According to r2SCAN meta-GGA, CaAg₂TiS₄ (calcium silver titanium sulfide) in I4̄, tetragonal (remark: without LO-TO splitting) has a highest phonon wavenumber at q = 0 (without LO–TO splitting) of 406 cm^-1.

According to vdW-DF-cx, TaZrC (tantalum zirconium carbide) in P31m, trigonal has a cell volume per atom of 15.0 Å³/atom.